Computed values

1. LaSb₃Se₆ [Pmc2₁]: HSE calculated E_gap 1.36 eV
2. Hf₂Zr₂In [I4/mmm]: r²SCAN calculated E_gap 0.00 eV
3. K₄BaO₃ [I4̄m2]: HSE calculated E_gap 3.06 eV
4. KSrCl₃ [Cmcm]: r²SCAN+rVV10 calculated E_gap 5.94 eV
5. AsTeI [P3m1]: G0W0 with spin-orbit coupling calculated E_gap 1.10 eV
6. BaBe2As2 [I4/mcm]: HSE calculated E_gap 1.52 eV
7. NaZnSb [P4/nmm]: HSE calculated E_gap 0.07 eV
8. Na₃BiZn₂O₆ [C2/m]: DD-r²SCANH with spin-orbit coupling calculated E_gap 3.99 eV
9. FeHfO₃ [R3̄]: GGA-PBE calculated E_gap 0.00 eV
10. Mg₂Cr(PO₄)₂ [P1̄]: r²SCAN+U calculated E_gap 3.35 eV
11. yellow-phase CsPbI₃: HSE calculated E_gap 3.20 eV
12. CsNbCl6 [F-43m]: HSE calculated E_gap 3.33 eV
13. CrVO₃ [R32]: r²SCAN+U calculated E_gap 1.21 eV
14. RbSrCl3 [Cmcm]: G0W0 with spin-orbit coupling calculated E_gap 8.52 eV
15. Cs₂KAgF₆ [I4/mmm]: r²SCAN+rVV10 calculated E_gap 0.40 eV
16. PdPtSi [P6̄2m]: r²SCAN calculated E_gap 0.00 eV
17. LaRhTe [F4̄3m]: HSE calculated E_gap 1.25 eV
18. Zn2GaPN4 [I-42m]: r²SCANh calculated E_gap 3.12 eV
19. La2MgZn2 [P4/mbm], no spin: r²SCAN calculated E_gap 0.00 eV
20. (NS₂Cl₂)₂(S₂O₃) [P1]: r²SCAN+D3 calculated E_gap 0.49 eV
21. Na2Ba2(O2)3 [I213]: HSE calculated E_gap 4.53 eV
22. YPt₄Be₄ [P4/nmm]: r²SCAN calculated E_gap 0.00 eV
23. LiBC [P6₃/mmc]: HSE calculated E_gap 1.62 eV
24. Co₃Ir [P6₃/mmc]: r²SCAN calculated E_gap 0.00 eV